Crystal & Space group & Case & Method & Result \\
\hline
Cs2PbGeI6 & P4/mmm & - & PET-OMat-S (machine-learned potential) & lowest optical phonon frequency at Γ (imaginary shown as negative) -117.8 1/cm \\
monoclinic ordered In0.75Ga0.125Al0.125As & Pm & - & PET-OMAD-S (machine-learned potential) & lowest optical phonon frequency at Γ (imaginary shown as negative) 34.49 1/cm \\
cubic ordered Ta0.75Nb0.25C & Pm-3m & +2.4% (001) biaxial strain & SevenNet-l3i5 (machine-learned potential) & lowest optical phonon frequency at Γ (imaginary shown as negative) 46.44 1/cm \\
C15 TaV2 & Fd-3m & +2.4% biaxial strain in the (001) plane & PET-OMAD-S (machine-learned potential) & lowest optical phonon frequency at Γ (imaginary shown as negative) 132.6 1/cm \\
cubic GaSb2 & Pa-3 & - & MACE-MPA-0 (machine-learned potential) & lowest optical phonon frequency at Γ (imaginary shown as negative) 23.55 1/cm \\
wurtzite indium arsenide & P63mc & - & PBE & lowest optical phonon frequency at Γ (imaginary shown as negative) 39.56 1/cm \\
InSbSe2Te & R3m & - & LDA & lowest optical phonon frequency at Γ (imaginary shown as negative) 52.80 1/cm \\
PtAgCu2 & R3m & - & EAM (force field) & lowest optical phonon frequency at Γ (imaginary shown as negative) 54.88 1/cm \\
tetragonal ordered ZrGe0.5Si0.5O4 & I-4 & - & PBEsol & lowest optical phonon frequency at Γ (imaginary shown as negative) 159.4 1/cm; mean electronic dielectric constant ε∞ 4.758; n∞ (orientational average) 2.181; Δn (ne − no) -0.037 \\
rhombohedral C4Si3Ti & R3m & - & PET-OMAD-S+D3(BJ) (machine-learned potential) & lowest optical phonon frequency at Γ (imaginary shown as negative) 104.3 1/cm \\
orthorhombic Al3As2P & Imm2 & - & PBE & lowest optical phonon frequency at Γ (imaginary shown as negative) 96.06 1/cm \\
tetragonal BiLi2NPb & P4mm & - & PET-OMAD-S (machine-learned potential) & lowest optical phonon frequency at Γ (imaginary shown as negative) -82.39 1/cm \\